DFT-r2SCAN predicts that La2YPdPt2Sn3 (Amm2, no. 38) has a minimum palladium–tin bond distance d_min of 2.79 Å, a minimum platinum–tin bond distance d_min of 2.85 Å, a minimum yttrium–platinum bond distance d_min of 3.05 Å and a minimum lanthanum–platinum bond distance d_min of 3.11 Å.
DFT-r2SCAN predicts that LaPdAl (Pnma, no. 62) has a width of the hyperbolic region of 0.00 eV and an average interband dielectric loss factor ε″ over the 800–2500 nm band of 41.
r2SCAN+rVV10 predicts that C20H19NO4S (P1, no. 1) has a ΔE_hull of 190 meV per atom, a cohesion energy of 5.03 eV/atom and a ρ_calc of 1.43 g/cc.
r2SCAN+rVV10 gives KAgSbSe3 (P2_1/m, no. 11) a plasma frequency of 1.62 eV, a root-mean-square Fermi velocity of 2.24 ×10⁵ m/s, a product of resistivity and mean free path of 44.1 ×10⁻¹⁶ Ω m², a ħω_p,min of 0.93 eV, a largest intraband plasma frequency of 2.18 eV and an electrical resistivity times electron mean free path (ρ·λ) for transport along the best axis of 24.3 ×10⁻¹⁶ Ω m².
DFT-r2SCAN predicts that La2ScZrO (P4/mmm) has a PDOS(EF) of lanthanum 5d orbitals per eV per atom of La of 0.35, a PDOS(EF) of lanthanum 4f orbitals per eV per atom of La of 0.054, a PDOS(EF) of scandium 3d orbitals per eV per atom of Sc of 0.22, a PDOS(EF) of zirconium 4d orbitals per eV per atom of Zr of 0.53 and a PDOS(EF) of oxygen 2p orbitals per eV per atom of O of 0.004.
DFT-r2SCAN predicts that Y4AgAl3 (P4/mmm, no. 123) has a volume of 23.6 Å³ per atom.
DFT-r2SCAN predicts that YScCuZn (F-43m) has a minimum scandium–copper bond distance d_min of 2.95 Å, a minimum scandium–zinc bond distance d_min of 2.95 Å and a minimum yttrium–copper bond distance d_min of 2.95 Å.
r2SCAN+U predicts that ZnMnSnO4 (P4_122, no. 91) has a Mn NQCC (absolute value) of 7.88 MHz, a highest NQR transition frequency for Mn of 2.34 MHz, a Vzz(Sn) of -0.22 ×10²¹ V/m² and an EFG asymmetry (Sn) of 0.91.
DFT-r2SCAN gives Cu14InGa (P4/mmm, no. 123) a theoretical E_gap of 0.00 eV.
DFT-r2SCAN gives TiRhPdIn (F-43m, no. 216) a n(Ti 3d) per atom summed over filled states of 2.7, an EF-referenced center of mass of the occupied Ti 3d partial DOS of -2.41 eV, a n(Rh 4d) per atom summed over filled states of 8.4, an EF-referenced center of mass of the occupied Rh 4d partial DOS of -2.76 eV, a n(Pd 4d) per atom summed over filled states of 9.3 and an EF-referenced center of mass of the occupied Pd 4d partial DOS of -3.79 eV.
DFT-r2SCAN predicts that Rb2KPb2F7 (C2/m, no. 12) has an E_f of -2.67 eV/atom.
DFT-r2SCAN gives 193Ir Mössbauer spectroscopy of V2RuIr5 (Amm2, no. 38) a ⟨δ⟩ relative to Ir metal of 0.87 mm/s.